DFT results

Within PBEsol + Boltzmann transport with a constant mean free path, C40 tantalum disilicide (P6₂22, hexagonal) (r2SCAN structure) (remark: not checked against measurements) is found to have a transverse orbital magnetoresistance Δρ/ρ at Bλ = 100 T nm (averaged over three axes) of 0.66 %, a transverse orbital magnetoresistance Δρ/ρ at Bλ = 1000 T nm (averaged over three axes) of 26 %, a longitudinal orbital MR ratio [ρ(B) − ρ(0)]/ρ(0) at Bℓ = 100 T nm, three-axis mean of 0.47 % and a longitudinal orbital MR ratio [ρ(B) − ρ(0)]/ρ(0) at Bℓ = 1000 T nm, three-axis mean of 19 %.

Mg on Si's site next to interstitial H in α-quartz SiO2 (P3221) (net spin 0 μB at charge +1 and 1 μB at charge 0, in a metastable form at charge +1) was studied in DFT (r2SCAN) (remark: it has rearranged away from the named sites; one vibration describes it poorly; from an extrapolated curve; such barriers missed their lab check, and real ones can be far lower), where its height of the crossing point above the initial-state minimum in the configuration coordinate diagram, electron capture at q = +1 equals 0.22 eV.

Within hybrid DFT (HSE06), the P21/c monoclinic phase of HfO₂ with Tm dopants at 12.5% of cation sites and charge-neutralizing O vacancies at 3.12% of sites (stress-free, one quasi-random Hf28Tm4O62 cell) (remark: not checked against measurements) is found to have a mean optical dielectric constant of 4.16.

Within r2SCAN+rVV10//rev-vdW-DF2, a vanadium trialuminide(103) slab (I4/mmm, tetragonal) (outer planes as cut: Al/V/Al/Al at depths of 0.0/0.6/1.1/1.7 Å, axes: 3.8 × 3.8 × 8.3 Å) (remark: not checked against measurements) is found to have a surface energy (at mid-range chemical potentials) of 2.53 J m-2.

Within ωB97M-V//r2SCAN+rVV10, MoO₂Cl₂ on free-standing monolayer MoS₂ with 1/16 of the top-layer S atoms removed (coverage 0.72 per nm², reacted: split into MoOCl2 (on S) and O (on Mo), 1 Mo-O bond opened) (remark: not checked against measurements; other products may be lower) is found to have an adsorption energy of the reacted state relative to the gas-phase molecule (negative if exothermic) of -1.87 eV.

The ligand transfer F* + SiCl4 → Cl* + SiFCl3, which hands Cl to a top Zr atom (originally bonded to 6 F) on β-ZrF₄(100) surface (1.54 nm² cell) was studied in RPBE//r2SCAN+rVV10 (remark: not checked against measurements), where its adsorption energy before reaction (negative if bound) equals 0.68 eV, its final-state energy before desorption, relative to the separated reactants equals 0.71 eV and its reaction energy with the surface in its lowest-energy configuration found, separated reactants to separated products equals -0.08 eV.

Within DD-RSH-CAM, vanadium (V, which isn't a vacancy) on Ge's site in cristobalite-like GeSe2 (I-42d) is found to have a nearest-neighbor V-Se distance (charge state 0) of 2.33 Å, a distance of the V atom from the lattice site, charge 0 of 0.01 Å, a nearest-neighbor V-Se distance (charge state -1) of 2.43 Å, a distance of the V atom from the lattice site, charge -1 of 0.01 Å, a nearest-neighbor V-Se distance (charge state -2) of 2.54 Å and a distance of the V atom from the lattice site, charge -2 of 0.26 Å.

Within RPBE, Mn_5 cluster on the bare TiN(111) surface with Ti as the outermost layer (lowest form found, unreacted with the surface) (remark: the same calculation in r2SCAN+rVV10 missed its lab check; the slab's magnetism may be an artefact) is found to have a per-atom atomization energy of the supported cluster, to free atoms and the bare surface of 2.93 eV and a reaction energy for dissociation into adsorbed fragments of 3 and 2 atoms of 0.31 eV.

HfO₂ (polar orthorhombic, No. 29) doped with Ta on 6.25% of cation sites and N on 3.12% of anion sites (stress-free, one quasi-random Hf30Ta2O62N2 cell, uniform polarization reversal with the polar and spacer layers swapping roles) was studied in HSE06 on r2SCAN+rVV10 geometries (remark: not checked against measurements; may be too low, as this method's own top may lie elsewhere), where its ΔE_sw (switching barrier) equals 41.9 meV per formula unit.

Within ωB97X-D3(BJ), gaseous TiHCl3⁻ (doublet, anion of: trichlorohydridotitanium) is found to have a Ti–H separation of 1.726 Å, a shortest central atom–ligand distance d(Ti–Cl) of 2.284 Å, a maximum Ti–Cl distance (central atom to ligand) of 2.300 Å, a θ_min(Cl–Ti–Cl) of 107 deg, a widest Cl–Ti–Cl angle of 117 deg and a smallest Cl–Ti–H bond angle of 101 deg.

Ni dissolved in cobalt disilicide (Fm3̄m, cubic) (rich limits set by the pure elements or spontaneous vacancies, ignoring other compounds) was studied in RPBE on r2SCAN geometries (remark: the same calculation in r2SCAN missed its lab check; this route is in doubt), where its Q (V_Co mechanism, equilibrium, Co-rich, from the most stable site) equals 5.09 eV, its equilibrium activation energy for diffusion by the Si vacancy mechanism, relative to its most stable site (Co-rich limit) equals 3.69 eV, its equilibrium activation energy for diffusion by the Co vacancy mechanism, relative to its most stable site (Si-rich limit) equals 3.22 eV and its Q (V_Si mechanism, equilibrium, Si-rich, from the most stable site) equals 5.54 eV.

gaseous FeOCl2 (name: dichlorooxoiron) was studied in ωB97X-D3(BJ), where its harmonic frequency ω_1 (of 6 modes, lowest first) equals 104 cm^-1, its harmonic frequency ω_2 (of 6 modes, lowest first) equals 124 cm^-1, its harmonic frequency ω_3 (of 6 modes, lowest first) equals 142 cm^-1, its harmonic frequency ω_4 (of 6 modes, lowest first) equals 387 cm^-1, its harmonic frequency ω_5 (of 6 modes, lowest first) equals 516 cm^-1 and its harmonic frequency ω_6 (of 6 modes, lowest first) equals 994 cm^-1.